{"formula": "the reaction SiH3N(CH3)2* → N(CH3)2* + SiH3* on Si-terminated NbSi2(10-12) precovered with 7.8 CH3 per nm²", "case": "1.53 nm² cell", "xc": "RPBE//rev-vdW-DF2", "remark": "the surface itself rearranges; the saddle has no imaginary mode on a rigid slab; the layer rearranges into a higher form than its reference, and a lower one may exist; may include a further rebuilding of the surface", "activation barrier relative to the adsorbed reactant [eV]": 2.75}
{"formula": "W", "sg": "Pm-3n", "case": "Ta on W's site, the lowest of the inequivalent sites", "xc": "RPBE on r²SCAN geometries", "remark": "not checked against measurements", "E_sol(Ta) vs. bulk Ta [eV]": -0.26}
{"formula": "wurtzite-type ZnO substituted with sodium on 8.33% of the cation sites and compensating oxygen vacancies on 4.17% of the oxygen sites", "case": "fully relaxed, single Zn44Na4O46 SQS", "xc": "DFT-LDA", "remark": "not checked against measurements", "a-axis lattice parameter [angstrom]": 3.219, "c [angstrom]": 5.193}
{"formula": "amorphous InGaZnO4 surface model (OH coverage = 6.9 nm⁻²)", "case": "band of the Hf-O stretch of OH bonded to Ga and Hf (one mode per cell) at the reacting site after the step O-HfCl3* + H2O → O-HfCl2(OH)* + HCl (earlier: HfCl4 binds at O-H and loses Cl as HCl), computational cell 1.2 nm² in area", "xc": "rev-vdW-DF2", "remark": "such values missed their lab check in r2SCAN+rVV10; one small patch, and a learned potential made the glass; other bonds also changed, which the equation doesn't show; the product may have lower forms", "harmonic vibrational frequency [cm^-1]": 515}
{"formula": "monoclinic gallium sesquioxide", "case": "defect pair of a Li-for-Ga substitution and a N-for-O substitution, charge +1, spin 1, on the Ga site with 4 O at a mean 1.84 Å and the O site with 3 Ga at a mean 1.91 Å, about C1 symmetry", "xc": "r²SCAN on HSE06 geometries", "remark": "such values missed their lab check; not corrected for spin contamination", "D_SS [MHz]": 40670, "magnitude of the zero-field splitting parameter E (spin-spin contribution only) [MHz]": 226}
{"formula": "CH3CH(CH3)NCCH2 adsorbed on Al/Cu-terminated η2-CuAl (001) (b < c < a axis convention)", "xc": "optB88-vdW//rev-vdW-DF2", "remark": "the same calculation in rev-vdW-DF2 missed its lab check on binding energies", "adsorption Gibbs free energy ΔG_ads(T, p) at T = 200 °C and p = 10 Pa, harmonic approximation [eV]": -1.35, "adsorption Gibbs free energy ΔG_ads(T, p) at T = 300 °C and p = 10 Pa, harmonic approximation [eV]": -1.04, "adsorption Gibbs free energy ΔG_ads(T, p) at T = 400 °C and p = 10 Pa, harmonic approximation [eV]": -0.73}
{"formula": "(101) surface of α-cristobalite SiO2 with 4.9 Q³ silanols per nm²", "case": "reaction O-H* + SiCl4 + MeNH2 → O-SiCl3* + MeNH2·HCl (first ligand exchange), simulation box cross-sectional area: 1.63 nm2", "xc": "transition-state theory on HSE06-D3(BJ)//r²SCAN+rVV10", "remark": "r2SCAN+rVV10 missed its lab check on barriers", "base-10 log of the elementary-step rate constant, in s⁻¹, from the adsorbed initial state at 100 °C": 5.2, "base-10 log of the elementary-step rate constant, in s⁻¹, from the adsorbed initial state at 200 °C": 6.5, "base-10 log of the elementary-step rate constant, in s⁻¹, from the adsorbed initial state at 300 °C": 7.3, "base-10 log of the elementary-step rate constant, in s⁻¹, from the adsorbed initial state at 400 °C": 7.8}
{"formula": "B-diniobium pentoxide", "sg": "C2/c", "case": "Ir-for-Nb substitution, chemical potentials referenced to the elemental phases", "xc": "HSE06 hybrid DFT", "remark": "a hybrid suits this metal reservoir poorly; not checked against measurements", "ΔE_f(q = 0) with the Fermi energy at the VBM [eV]": 8.23, "ΔE_f(q = -1) with the Fermi energy at the VBM [eV]": 10.49, "ΔE_f(q = -2) with the Fermi energy at the VBM [eV]": 12.94}
{"formula": "excess Rh atom in non-crystalline GeSe2", "case": "E_F = E_g/2 above the VBM", "xc": "HSE06 on r²SCAN geometries", "remark": "not checked against measurements; a learned potential made the glass; the guest binds to a flaw of the glass in some cells", "preferred charge state [e]": 1}
{"formula": "amorphous indium gallium zinc oxide with an atomic ratio of In:Ga:Zn = 1:2:1", "case": "O atom (bonded to 1 In and 3 Zn at 1.96 to 2.08 Å), non-defective cell, melt-quench realization 5", "xc": "r2SCAN meta-GGA", "remark": "such values missed their lab check; a learned potential made the glass", "¹⁷O NMR quadrupolar coupling parameter C_Q [MHz]": -2.43, "η_Q": 0.85}
{"formula": "cobalt disilicide", "case": "A-type step on the (111) surface, CaF2-type, no reconstruction, step one layer high", "xc": "LDA on rescaled PBEsol geometries", "remark": "not checked against measurements; not resolved from the numerical error", "A in the step energy per length β(w) = β_0 + A/w² (w = terrace width) [meV Å]": 579}
{"formula": "ligand-exchange reaction SiH2(OCH3)2 + SiH4 → SiH3OCH3 + SiH3OCH3 in the gas phase", "xc": "transition-state theory with Eckart tunneling on r²SCAN-D4//ωB97X-D3(BJ)", "remark": "not checked against measurements; part of the path wasn't followed, so the barrier may be higher", "log10 of the high-pressure-limit rate constant (cm³ molecule⁻¹ s⁻¹) at 100 °C": -27.6, "log10 of the high-pressure-limit rate constant (cm³ molecule⁻¹ s⁻¹) at 200 °C": -24.6, "log10 of the high-pressure-limit rate constant (cm³ molecule⁻¹ s⁻¹) at 300 °C": -22.7, "log10 of the high-pressure-limit rate constant (cm³ molecule⁻¹ s⁻¹) at 400 °C": -21.2}
{"formula": "cubic gallium monoarsenide", "sg": "F-43m", "case": "Ge on Ga's site at the As core of the perfect 60° dislocation, Burgers vector 1/2⟨110⟩, line along ⟨110⟩, glide plane (111), core structure: glide set, with a 5/7 ring and a single period, one defect per 16.0 Å of line", "xc": "r2SCAN meta-GGA", "remark": "this method missed its lab check in Si; includes the potential of a charged line, which depends on the cell", "E_b to the dislocation (E_b > 0 attractive), E_F − E_VBM = 0.16 eV [eV]": 0.43, "E_b to the dislocation (E_b > 0 attractive), E_F − E_VBM = 0.72 eV [eV]": 0.43}
{"formula": "wurtzite GaN", "sg": "P63mc", "case": "Al on Ga's site next to interstitial N, charge +2, C1 symmetry, atom: the defect's Al, with 4 N as neighbours", "xc": "r2SCAN meta-GGA", "on-site force constant along the stiffest axis (all other atoms fixed) [eV/Å²]": 27.2, "self-force constant along the middle principal axis with the rest of the lattice frozen [eV/Å²]": 24.5, "lowest eigenvalue of the single-atom Hessian (all other atoms frozen) [eV/Å²]": 14.1}
{"formula": "monoclinic ZrO2", "sg": "P21/c", "case": "Ir on Zr's site, charge +1, spin 1, about C1 symmetry, nucleus: Zr with 7 O at 2.04 to 2.39 Å, 3.37 Å from the atom with the most spin", "xc": "HSE06 hybrid DFT", "remark": "hardly checked against measurements for such a metal; the ground state is unsure; the isotropic part lacks core polarization", "⁹¹Zr dipolar hyperfine term T (A∥ = a_iso + 2T) [MHz]": -1.05}
{"formula": "protolytic cleavage of a ligand from RuF5 by HN(CH3)2 yielding Ru(N(CH3)2)F4 and HF in the gas phase", "xc": "transition-state theory with Eckart tunneling on ωB97M-V//ωB97X-D3(BJ)", "remark": "this method missed its lab check on rates; in ωB97M-V at 300 °C it's limited by collisions, so only an upper bound; needs a change of spin, so may be far slower; overstated, as the saddle lies below the reactants", "base-10 logarithm of the bimolecular rate constant in cm³/(molecule·s) at 100 °C for the quartet pathway in the high-pressure limit": -9.4, "base-10 logarithm of the bimolecular rate constant in cm³/(molecule·s) at 200 °C for the quartet pathway in the high-pressure limit": -9.4, "base-10 logarithm of the bimolecular rate constant in cm³/(molecule·s) at 300 °C for the quartet pathway in the high-pressure limit": -9.3, "base-10 logarithm of the bimolecular rate constant in cm³/(molecule·s) at 400 °C for the quartet pathway in the high-pressure limit": -9.3}
{"formula": "orthorhombic Hf0.5Zr0.5O2 between W(001) electrodes with 6.0 more O per nm²", "case": "W atom (bonded to 1 H at 1.86 Å and 10 W at 2.69 to 3.28 Å; bonded to the added H; 3.1 Å into the electrode from the electrode's outer plane that the polarization points towards) at interstitial H (3.1 Å into the electrode from the electrode's outer plane that the polarization points away from) in a stack", "xc": "r²SCAN ΔSCF", "remark": "atoms' shifts narrowly missed their lab check; one small model of the interface; the stack has a lower, rebuilt form", "W 4f core-level shift relative to the same atom in the defect-free structure [eV]": 0.12}
{"formula": "HCl on Al-terminated ZrAl3(110) with the ZrAl₃-type (D0₂₃) structure", "xc": "r²SCAN+rVV10//rev-vdW-DF2", "remark": "the same calculation in rev-vdW-DF2 missed its lab check", "adsorption energy (negative values indicate binding) [eV]": -0.25}
{"formula": "interstitial hydrogen in amorphous indium gallium zinc oxide (In:Ga:Zn = 2:1:2)", "case": "E_F at CBM, ½H2 as reference state, 161-atom structure no. 6", "xc": "r2SCAN meta-GGA", "remark": "a learned potential made the glass; the activation energy is too high, to judge by measurements", "sum of the lowest formation energy and the long-range migration barrier, charge +1 [eV]": -0.06}
{"formula": "amorphous In-Ga-O with In:Ga = 1:2", "case": "O atom (bonded to 1 In and 2 Ga; 3.26 Å from the defect) at interstitial H (charge -1; as a hydroxyl; nearest metals Ga at 2.5 Å, Ga at 2.6 Å, In at 2.9 Å, In at 3.1 Å and Ga at 3.3 Å)", "xc": "r2SCAN meta-GGA", "remark": "not checked against measurements; a learned potential made the glass; it may ionize in a larger cell; metals trap two of the electrons, and in HSE06 such forms are almost never as stable as charge +1; without the cell's charged background, about 0.2 eV higher per unit of positive charge; with the core hole its sign may differ", "initial-state O 1s core-level binding energy shift relative to the O average in the defect-free film [eV]": -0.42, "O 1s binding energy shift in the initial-state approximation, relative to the same atom without the defect [eV]": -0.16}
{"formula": "TiRuP", "sg": "P-62m", "case": "(10-11) top surface, current in that plane and perpendicular to [-12-10], single crystal with fully diffuse surfaces", "xc": "RPBE + a Boltzmann size-effect model", "remark": "not checked against measurements; its bulk resistivity comes from a calculation that missed its lab check; the phonons aren't converged; the lattice has imaginary phonons at 295 K in one or more functionals; the mean free path is too short for Boltzmann transport to be reliable", "electrical resistivity as a 5 nm thin film at 295 K [micro-ohm cm]": 639, "electrical resistivity as a 10 nm thin film at 295 K [micro-ohm cm]": 624, "electrical resistivity as a 20 nm thin film at 295 K [micro-ohm cm]": 617}
{"formula": "amorphous In-Zn-O with In:Zn = 1:2", "case": "15 O atoms (those within 4 Å of the defect) at an O vacancy holding one H (charge -1; as H on metal; the missing O was bonded to 4 Zn; nearest metals Zn at 1.7 Å, Zn at 1.7 Å, Zn at 1.9 Å, Zn at 2.3 Å and Zn at 3.2 Å)", "xc": "r2SCAN meta-GGA", "remark": "not checked against measurements; a learned potential made the glass; it may ionize in a larger cell; metals trap two of the electrons, and in HSE06 such forms are almost never as stable as charge +1; without the cell's charged background, about 0.2 eV higher per unit of positive charge", "initial-state ⟨E_B(defect) − E_B(no defect)⟩ for the O 1s level of the same atoms [eV]": -0.07}
{"formula": "MgO", "sg": "Fm-3m", "case": "interstitial Fe, charge +3, 5 unpaired electrons, no free-carrier scattering, 1e20 defects/cm³", "xc": "r²SCAN + T-matrix and Boltzmann transport", "remark": "this method missed its lab check on dopants that give free carriers; the defect's scattering is probably a little low; leaves out scattering by the defect's spin or reorientation", "κ_ph at room temperature for a 20 nm phonon-boundary scattering length [W/m-K]": 13.3, "κ_ph at room temperature for a 100 nm phonon-boundary scattering length [W/m-K]": 18.6, "κ_ph at room temperature for a 1000 nm phonon-boundary scattering length [W/m-K]": 23.2}
{"formula": "diamond cubic Si", "sg": "Fd-3m", "case": "Sb on Si's site next to Te on Si's site, in its lowest form at each charge", "xc": "DD-r²SCAN", "remark": "the pair may not be bound", "P_min (q = +2, E_F at VBM), lowest principal value of the elastic dipole tensor P_ij (P > 0 for expansion) [eV]": 14.2, "P_2 (principal elastic dipole components ordered P_1 ≤ P_2 ≤ P_3, positive = expansive), q = +2, E_F = E_VBM [eV]": 14.2, "P_max(q = +2, E_F = E_VBM), largest eigenvalue of the elastic dipole tensor (positive = expansion) [eV]": 19.0}